Simulation summary

1. Ca3PbGa4O10 in P1: hybrid DFT (HSE06) (remark: doubtful: it includes the strain energy of another functional's geometry) E_mix (ref. Ca2Ga2O5 and Pb2Ga2O5, both Ima2) 5.793 meV/atom